Computed values

Calculations on O substituting for N (next to 3 Mo and 3 V) in VTiMo2N4 (P-3m1) (25% O) with r2SCAN meta-GGA yield a D(E) averaged from about 0.4 eV below to about 0.4 eV above E_F of 0.542 states/eV per atom.
Calculations on YCu (Pm-3m) with PET-MAD-S 1.6 (machine-learned potential) yield a cell volume per atom of 20.8 A^3/atom.